Computed values

AcLa3O4Cl4 (No. 25); r²SCAN; first-neighbor distance r(La–O): 2.37 Å; first-neighbor distance r(Ac–O): 2.46 Å; first-neighbor distance r(Ac–Cl): 3.18 Å; first-neighbor distance r(La–Cl): 3.20 Å
Y6Te3Se2 (No. 166); r²SCAN+rVV10; first-neighbor distance r(Y–Se): 2.84 Å; first-neighbor distance r(Y–Te): 3.01 Å
OsU3Rb2O12 (No. 12); r²SCAN; first-neighbor distance r(Os–O): 1.93 Å; first-neighbor distance r(U–O): 2.06 Å; first-neighbor distance r(Rb–O): 3.13 Å
Al8LaBa3 (No. 160); r²SCAN; nearest-neighbour Al–Al distance: 2.92 Å; first-neighbor distance r(La–Al): 3.42 Å; first-neighbor distance r(Ba–Al): 3.43 Å
SnAlZn11 (No. 12); r²SCAN; nearest-neighbour Zn–Zn distance: 2.56 Å; first-neighbor distance r(Zn–Al): 2.60 Å; first-neighbor distance r(Zn–Sn): 3.14 Å
OsAg3Br2Cl6 (No. 12); r²SCAN+rVV10; first-neighbor distance r(Os–Cl): 2.32 Å; first-neighbor distance r(Ag–Br): 2.63 Å
InRhNbLi (No. 216); r²SCAN; first-neighbor distance r(Li–In): 2.73 Å; first-neighbor distance r(Li–Nb): 2.73 Å; first-neighbor distance r(Nb–Rh): 2.73 Å
Ir2TlF11 (No. 72); r²SCAN; first-neighbor distance r(Ir–F): 1.85 Å; first-neighbor distance r(Tl–F): 2.86 Å